DFT results

Task: estimate the r²SCAN on r²SCAN+rVV10 geometries result for an O atom (in H3OSi; bonded to H and Si, and to Hf of the surface) of the adsorbed product of the step O-SiH2(NHtBu)* + H2O → O-SiH2(OH)* + tBuNH2 (earlier: SiH2(NHtBu)2 binds at O-H and loses NHtBu as tBuNH2) on monoclinic HfO2(-111) hydroxylated to 2.3 bridged and 2.3 terminal OH groups/nm² (0.76 nm⁻² coverage) (remark: the product may have lower forms).
Answer: Bader charge on O in the ground state -1.42 e, QTAIM charge of O in the presence of the core hole, including the hole's charge -1.02 e and core-hole-induced increase in the adsorbate's Bader electron count (overestimates CT) 0.22